DFT results

CH<sub>3</sub>CCH<sub>2</sub> adsorbed on Si-terminated TiSi<sub>2</sub>(111) (Strukturbericht C54) by rev-vdW-DF2 => net adsorbate charge (Bader partitioning of the electron density) -1.39 e, work function change upon adsorption at one adsorbate per 1.36 nm² -0.25 eV, harmonic ν<sub>max</sub> of the adsorbate 2989 1/cm
NH2NH adsorbed on Ru(0001) precovered with 1.9 chd per nm², 1.59 nm² cell, chd: 1,3-cyclohexadiene by rev-vdW-DF2 => net adsorbate charge (Bader partitioning of the electron density) -0.33 e, ΔΦ (after minus before adsorption) -0.26 eV, harmonic ν<sub>max</sub> of the adsorbate 3335 1/cm
CoCp2 adsorbed on hydroxylated monoclinic HfO2(-111), with 2.3 terminal OH and 2.3 bridging OH per nm², coverage 0.76 per nm², intact by r2SCAN+rVV10 => Bader net charge on the adsorbed molecule or its fragments 0.10 e, shift in the local vacuum level above the surface upon adsorption -0.61 eV, absolute Hirshfeld spin moment of the adsorbate 0.94 Bohr magnetons
Ti(C<sub>6</sub>H<sub>6</sub>) adsorbed on the Al-terminated (110) surface of γ-TiAl by rev-vdW-DF2 => net adsorbate charge (Bader partitioning of the electron density) 0.37 e, work function change upon adsorption at one adsorbate per 1.37 nm² -0.44 eV, harmonic ν<sub>max</sub> of the adsorbate 3110 1/cm
thiophene adsorbed on hydroxylated α-Al2O3(0001), with 15.3 bridging OH per nm², associative (non-dissociative) adsorption at 0.73 nm⁻² by r2SCAN+rVV10 => Bader net charge on the adsorbed molecule or its fragments 0.03 e, shift in the local vacuum level above the surface upon adsorption -0.02 eV
SiMe3(NMe2) adsorbed on Si(100)-(2×1), with one OH and one H on each dimer, and every OH on the same side of the row, associative (non-dissociative) adsorption at 0.85 nm⁻² by r2SCAN+rVV10 => Bader net charge on the adsorbed molecule or its fragments 0.09 e, shift in the local vacuum level above the surface upon adsorption -0.51 eV
SiIOH adsorbed on Si-terminated tetragonal MoSi2(112) by rev-vdW-DF2 => net adsorbate charge (Bader partitioning of the electron density) -0.04 e, work function change upon adsorption at one adsorbate per 1.24 nm² -0.07 eV, harmonic ν<sub>max</sub> of the adsorbate 3693 1/cm
Ir(CO)<sub>3</sub> on Al/Ir-terminated IrAl(110) by rev-vdW-DF2 => net adsorbate charge (Bader partitioning of the electron density) -1.04 e, work function change upon adsorption at one adsorbate per 1.02 nm² 0.54 eV, harmonic ν<sub>max</sub> of the adsorbate 2028 1/cm
H<sub>2</sub>S adsorbed on hydroxylated tetragonal SrTiO<sub>3</sub>(001), SrO-terminated, with 3.3 OH bridging two Sr and 3.3 lattice OH per nm², associative (non-dissociative) adsorption at 0.83 nm⁻² by r2SCAN+rVV10 (remark: the real surface's reconstruction is left out; the surface is metastable, as it has a lower form; at best metastable, as a reacted form is lower in r2SCAN+rVV10) => Bader net charge on the adsorbed molecule or its fragments -0.09 e, shift in the local vacuum level above the surface upon adsorption 0.13 eV
HBr(ads) on TiN(111) with oxygen termination (1 ML, next nitrogen sites) and an H:O ratio of 1:3 in the terminating layer, H being bound to O, associative (non-dissociative) adsorption at 1.08 nm⁻² by r2SCAN+rVV10 (remark: an idealized termination; at best metastable, as a reacted form is lower in r2SCAN+rVV10) => Bader net charge on the adsorbed molecule or its fragments 0.00 e, change in surface work function due to the adsorbate -0.21 eV
Rh(acac)3(ads) on Rh(111) at a precoverage of 15.9 Si nm⁻², 1.57 nm² cell, acac: acetylacetonate by rev-vdW-DF2 => net adsorbate charge (Bader partitioning of the electron density) 0.03 e, ΔΦ (after minus before adsorption) -0.53 eV, harmonic ν<sub>max</sub> of the adsorbate 3110 1/cm
Pt(MeCp)Me3 adsorbed on W(110), with half a layer of O in threefold hollows (2×1), associative (non-dissociative) adsorption at 0.88 nm⁻² by r2SCAN+rVV10 => Bader net charge on the adsorbed molecule or its fragments 0.14 e, change in surface work function due to the adsorbate -0.61 eV